At the HSE06 (partly with r²SCAN force constants) + T-matrix and Boltzmann transport level, Cu on Ga's site in wurtzite GaN (P63mc) (charge -1, 1 unpaired electron, no free-carrier scattering, averaged over directions) (remark: the same calculation in r2SCAN missed its lab check on dopants that give free carriers; the defect's scattering is probably a little low; leaves out scattering by the defect's spin or reorientation) shows a lattice contribution to the thermal conductivity at 300 K with 1 × 10¹⁷ defects per cm³ of 237 W/m-K, a κ_L at 300 K with 1 × 10¹⁸ defects/cm³ of 226 W/m-K, a phonon contribution to the thermal conductivity at 300 K with 1 × 10¹⁹ defects per cm³ of 172 W/m-K and a κ_latt(300 K) at a defect concentration of 1×10²⁰ cm⁻³ of 77.6 W/m-K. According to DFT (r2SCAN), Al/Cu-terminated C2/m CuAl(100) with a flat, clean surface (primitive surface cell, cell with β = 125°) (remark: not checked against measurements) has a probability of electron reflection into another band of 0.24. According to optB88-vdW//rev-vdW-DF2, CH3C(O)NCH2(a) → CH3C(O)NCH(a) + H(a) on the Cu(111) facet (remark: not checked against measurements) has a ΔE of reaction with adsorbates at infinite separation of 0.83 eV. According to DFT (r2SCAN), a Zn atom (bonded to 4 O; 3.78 Å from the defect) at an O vacancy holding one H (charge -1; as H on metal; the missing O was bonded to 1 In, 1 Ga and 2 Zn; nearest metals In at 1.7 Å, In at 2.1 Å, Zn at 2.2 Å, Ga at 2.7 Å and Zn at 3.2 Å) in a-In–Ga–Zn–O with cation ratio In:Ga:Zn = 1:1:2 (remark: not checked against measurements; a learned potential made the glass; metals trap two of the electrons, and in HSE06 such forms are almost never as stable as charge +1; includes a lasting rearrangement of the glass; without the cell's charged background, about 0.2 eV higher per unit of positive charge; with the core hole its sign may differ) has a Zn 1s XPS binding energy shift (initial-state approximation) referenced to the mean of all Zn sites in the defect-free film of 0.34 eV and a defect-induced initial-state shift in the Zn 1s binding energy of the same atom of -0.23 eV. According to PBE0-D3(BJ)//ωB97X-D3(BJ), the reactant complex of the gas-phase abstraction RhCl(PF3)2 + CH3 → Rh(PF3)2 + CH3Cl (doublet) (remark: not checked against measurements) has a relative enthalpy ΔH at 298 K (isolated reactants taken as zero) of -109.1 kJ mol⁻¹. At the r²SCAN + T-matrix and Boltzmann transport level, a Ge-on-Ga substitution in alpha-Ga2O3 (R-3c) (charge state +1, free-carrier scattering neglected, defect concentration 1 × 10²⁰ cm⁻³, directionally averaged) (remark: this method missed its lab check on dopants that give free carriers; the defect's scattering is probably a little low) shows a phonon thermal conductivity degradation (T = 300 K) of 1.7 % and an additional thermal resistivity at 300 K of 1.1 m K/kW. According to r²SCAN+rVV10, XeF2 on hydroxylated monoclinic ZrO2(-111) with 4.5 bridging OH per nm² (molecularly adsorbed at 0.75 per nm²) (remark: at best metastable, as a reacted form is lower in r2SCAN+rVV10) has a min. d(F–Zr), adsorbate F to surface Zr of 2.36 angstrom and a largest change in Xe-F bond length on adsorption of 0.078 angstrom. According to hybrid DFT (HSE06), F substitutional at the Se site of freestanding single-layer InSe (remark: a lower bound, as the guest's own compounds aren't counted; not checked against measurements) has an energy of formation when neutral, indium-rich, taking fluorine from F2 gas of -2.20 eV and an energy of formation when neutral, selenium-rich, taking fluorine from F2 gas of -0.91 eV.